Calculated properties

- Cl on O's site in amorphous In-Zn oxide (In:Zn = 1:5), at an O site originally bonded to Zn at 2.00 Å, Zn at 2.11 Å, In at 2.15 Å, In at 2.21 Å: DD-PBE0 (remark: a learned potential made the glass; not checked against measurements; one site in one model) V_O filling energy per ½Cl$_2$ (charge 0 vacant, +1 occupied, ε$_F$ at the CBM, negative if energy is released) -1.70 eV, V_O filling energy per ½Cl$_2$ (charge +2 vacant, +1 occupied, ε$_F$ at the CBM, negative if energy is released) -1.94 eV